DFT results

N on O's site in amorphous Ga2O3, at an O site originally bonded to Ga at 1.79 Å, Ga at 1.86 Å, Ga at 1.98 Å / HISS (remark: a learned potential made the glass; not checked against measurements, and a related check on crystals missed; a single hole may be bound too weakly; one site in one model) / effective correlation energy U_eff 1.42 eV